At the DFT-LDA level, Cu(Ni) (14-fold site) in Al4Ni5Sc in P4/mmm (1 in 20) shows a density of states within about 0.4 eV of the Fermi energy of 0.497 states/eV per atom.
At the DFT-LDA level, Sb(Nb) (site 3 of 4) in Nb4Ta3CN6 in I4mm (25% Sb) shows a density of states within about 0.4 eV of the Fermi energy of 0.458 states/eV per atom.
At the HSEsol level, neutral Ga(C) in GaTi4C2 in Cmcm (42-atom cell) shows a density of states within about 0.4 eV of the Fermi energy of 0.367 states/eV per atom.
At the GAM level, Cu9NiLi2 in P-3m1 shows a density of states within about 0.4 eV of the Fermi energy of 0.372 states/eV per atom and an energy of mixing ΔE_mix (reference states: LiCu3 and NiCu3, both in space group Pm-3m) of -5.918 meV/atom.
At the HSE level, neutral Ga(Sc) (next to 4 Ga, 1 Pd and 3 Rh) in Ga2PdRhSc4 in R-3m (32-atom cell) shows a density of states within about 0.4 eV of the Fermi energy of 0.461 states/eV per atom.
At the HSE level, a neutral Cu vacancy (16-fold site) in UCu5 in F-43m (24-atom cell) shows a density of states within about 0.4 eV of the Fermi energy of 0.393 states/eV per atom, a spin polarization near the Fermi level of 23.15 % and a highest spin moment of any atom of 2.366 μ_B.
At the HSE level, Hf(W) (next to 8 W) in Mo2W3Nb in P4/mmm (1 in 12) shows a density of states within about 0.4 eV of the Fermi energy of 0.349 states/eV per atom.
At the GGA-PBEsol level, Ga2Al3N4P in I-4m2 shows a density of states within about 0.4 eV of the Fermi energy of 0.038 states/eV per atom, a Voigt–Reuss–Hill shear modulus of 85.87 GPa, a Hill Young's modulus EH of 219.2 GPa, a C11 of 310.1 GPa, a C12 of 66.30 GPa and a C13 of 133.1 GPa.
At the r2SCAN+rVV10 level, ScTi5Co6 in Immm shows a density of states within about 0.4 eV of the Fermi energy of 0.533 states/eV per atom, a spin polarization near the Fermi level of 61.39 % and a highest spin moment of any atom of 1.384 μ_B.
According to r2SCAN+D3(BJ), neutral V(Se) (site 8 of 8) in Pt5SSe8Te in P3m1 (45-atom cell) has a density of states within about 0.4 eV of the Fermi energy of 0.234 states/eV per atom.
At the GGA-PBEsol level, As substituting for Cu in L12 PdCu3 in Pm-3m (8.33% As) shows a density of states within about 0.4 eV of the Fermi energy of 0.278 states/eV per atom.
At the HSE12s level, Sn substituting for Ga in Ca2InGaN2 in P4mm (1 in 4) (remark: doubtful) shows a density of states within about 0.4 eV of the Fermi energy of 0.081 states/eV per atom.
At the HISS level, AgNiCa2C in P4/mmm shows a density of states within about 0.4 eV of the Fermi energy of 0.281 states/eV per atom.
According to HSEsol, Sn5Mo in I4/mcm has a density of states within about 0.4 eV of the Fermi energy of 0.200 states/eV per atom.
According to r2SCAN+rVV10, B(Ge) (next to 4 Sn) in Sn5Ge7 in P3 (1 in 21) has a density of states within about 0.4 eV of the Fermi energy of 0.123 states/eV per atom.
At the BLYP level, Pt(Pd) (site 1 of 5) in Pd14MgSb in P4/mmm (1 in 28) shows a density of states within about 0.4 eV of the Fermi energy of 1.159 states/eV per atom.
At the GGA-PBEsol level, Lu(Sr) in Cu2SrO3 in Cmmm (1 in 6) shows a density of states within about 0.4 eV of the Fermi energy of 0.316 states/eV per atom.
At the r2SCAN+rVV10 level, Y(Pd) in L12 Pd3Fe (1 in 24) shows a density of states within about 0.4 eV of the Fermi energy of 0.695 states/eV per atom, a spin polarization near the Fermi level of -47.47 % and a highest spin moment of any atom of 3.605 μ_B.
According to r²SCAN, Co(Mn) in full-Heusler Ru2MnSb (1 in 8) has a density of states within about 0.4 eV of the Fermi energy of 0.569 states/eV per atom, a spin polarization near the Fermi level of 70.07 %, a cell spin magnetic moment of 30.9 μ_B and a highest spin moment of any atom of 3.831 μ_B.
At the MS-B86bl level, Ga(Si) (site 1 of 3) in W3Nb2Si3C8 in P3m1 (8.33% Ga) shows a density of states within about 0.4 eV of the Fermi energy of 0.428 states/eV per atom.
According to rSCAN, Mo substituting for Zr (next to 3 C and 3 N) in Zr2TiCN2 in P3m1 (25% Mo) has a density of states within about 0.4 eV of the Fermi energy of 0.360 states/eV per atom.
At the SCAN level, SnYb2 in P6_3/mmc shows a density of states within about 0.4 eV of the Fermi energy of 0.149 states/eV per atom.
At the SOGGA11 level, Mo(Pt) in fct PtCo (1 in 16) (remark: doubtful) shows a density of states within about 0.4 eV of the Fermi energy of 1.317 states/eV per atom, a spin polarization near the Fermi level of -52.48 %, a cell spin magnetic moment of 31.37 μ_B and a highest spin moment of any atom of 1.838 μ_B.
At the vdW-DF-C09 level, Ta2HfSi2 in P4/mbm shows a density of states within about 0.4 eV of the Fermi energy of 0.295 states/eV per atom.